baddeleyite-type hafnium dioxide, C(O)-Zr(Hf) complex, charge +3, spin 1/2, on the O site with 3 Hf at a mean 2.08 Å, about C1 symmetry, nucleus: Hf with 6 O at 2.06 to 2.19 Å and 1 C at 2.31 Å, 2.31 Å from the atom with the most spin | HSE06 | atomic spin population (Voronoi partitioning) 0.090 electrons | s-orbital spin population in the atom's PAW sphere 0.001 electrons | p-orbital spin population in the atom's PAW sphere 0.006 electrons | atomic d spin population ρ_d (PAW sphere) 0.076 electrons